{"compound": "ZrHf2CP", "space_group": "R3m", "method": "WC", "N(E) within ~0.2 eV of EF [states/eV per atom]": 0.797}
{"compound": "CuFeY", "space_group": "Imma", "method": "DFT (PBE)", "N(E) within ~0.2 eV of EF [states/eV per atom]": 1.162, "spin polarisation near the Fermi level [%]": -51.61, "largest atomic spin magnetic moment [μB]": 1.781}
{"compound": "SnPbPSb", "space_group": "R3m", "method": "DFT (PBE)", "N(E) within ~0.2 eV of EF [states/eV per atom]": 0.421, "avg. Fermi velocity vF [10⁵ m/s]": 7.089}
{"compound": "Ag2Y", "space_group": "Fd-3m", "method": "DFT (PBE)", "N(E) within ~0.2 eV of EF [states/eV per atom]": 0.852}
{"compound": "CuGaMn6N2", "space_group": "Fm-3m", "method": "DFT (LDA)", "remark": "doubtful", "N(E) within ~0.2 eV of EF [states/eV per atom]": 1.232}
{"compound": "SnHg2NiLi4", "space_group": "R3m", "system": "+1.6% uniaxial strain along [0001]", "method": "WC", "N(E) within ~0.2 eV of EF [states/eV per atom]": 0.344}
{"compound": "Sn3Pb3Ca2", "space_group": "P-4m2", "method": "PBE+SOC", "N(E) within ~0.2 eV of EF [states/eV per atom]": 0.397}
{"compound": "ordered Hf0.25Zr0.75Si", "space_group": "Pm", "system": "on the lattice of HfTi3Si4", "method": "rev-vdW-DF2", "N(E) within ~0.2 eV of EF [states/eV per atom]": 0.219}
{"compound": "PtIrMoW", "space_group": "Pmm2", "system": "-1% uniaxial strain along [001]", "method": "LDA (VWN)", "N(E) within ~0.2 eV of EF [states/eV per atom]": 0.516, "avg. Fermi velocity vF [10⁵ m/s]": 5.292}
{"compound": "HgGa", "space_group": "P213", "system": "+2% uniaxial strain along [001]", "method": "DFT (PBE)", "N(E) within ~0.2 eV of EF [states/eV per atom]": 0.425, "σ_uniaxial (tensile > 0) [GPa]": -0.159}
{"compound": "Ti3Ni3Al2", "space_group": "Pm", "system": "-2% uniaxial strain along [001]", "method": "DFT (r2SCAN)", "N(E) within ~0.2 eV of EF [states/eV per atom]": 0.828}
{"compound": "NbZr2N3", "space_group": "P-3m1", "method": "DFT (PBE)", "N(E) within ~0.2 eV of EF [states/eV per atom]": 0.378}
{"compound": "rock-salt ZrN", "space_group": "Fm-3m", "system": "+3% biaxial strain in the (001) plane", "method": "DFT (PBEsol)", "N(E) within ~0.2 eV of EF [states/eV per atom]": 0.349, "avg. Fermi velocity vF [10⁵ m/s]": 9.661}
{"compound": "ordered Hf0.5Zr0.25Ti0.25N", "space_group": "Cm", "method": "DFT (PBE)", "N(E) within ~0.2 eV of EF [states/eV per atom]": 0.366}
{"compound": "CuCs2AsBr6", "space_group": "P4/mmm", "method": "WC", "remark": "doubtful", "N(E) within ~0.2 eV of EF [states/eV per atom]": 0.171}
{"compound": "ordered InTe0.5S0.5", "space_group": "R-3m", "system": "at 1.5 GPa", "method": "rSCAN", "N(E) within ~0.2 eV of EF [states/eV per atom]": 0.488, "avg. Fermi velocity vF [10⁵ m/s]": 7.106}